Formula  Case  Theory  Remark  Result
MoOF4-reacted AlN(0001) (N-H* → N-MoOF3*, HF byproduct) with an initial termination of NH2 on 3/4 and NH3 on 1/4 of the top Al sites  reaction MoOF3* + H2 → MoHF3(OH)*, slab cell with a surface area of 1.00 nm²  ωB97M-V//r2SCAN+rVV10  not checked against measurements; the adsorbed and transition states count from slightly different forms of the surface; the polar slab has an unscreened field; the precursor's own reaction is doubtful; the reference surface relaxed to a lower form  activation barrier (from the adsorbed state) 1.96 eV
Cu(111) (clean surface)  reaction Si(NCO)4 → Si(NCO)3* + NCO*, slab cell with a surface area of 0.88 nm²  optB88-vdW//r2SCAN+rVV10  r2SCAN+rVV10 missed its lab check on barriers; a higher saddle may lie on the way; an unconfirmed saddle  activation barrier (from the adsorbed state) 1.21 eV; transition-state energy (relative to the separated reactants) 0.46 eV
H/4H-SiC(0001) (one H on every first-layer Si)  reaction Si-H* + MoCl5 → Si-Cl* + MoHCl4, slab cell with a surface area of 0.98 nm²  rev-vdW-DF2//r2SCAN+rVV10  r2SCAN+rVV10 missed its lab check on barriers; on the hexagonally stacked one of this polytype's two terraces  activation barrier (from the adsorbed state) 1.41 eV; transition-state energy (relative to the separated reactants) 1.06 eV
amorphous HfO2 surface with an OH density of 6.7 nm⁻²  reaction O-H* + Hf(OiPr)4 → O-Hf(OiPr)3* + iPrOH (Hf(OiPr)4 = tetraisopropoxohafnium), slab cell with a surface area of 2.39 nm²  r2SCAN+rVV10  this method missed its lab check on barriers; one patch of a glass that a learned potential made  activation barrier (from the adsorbed state) 0.78 eV; transition-state energy (relative to the separated reactants) -2.68 eV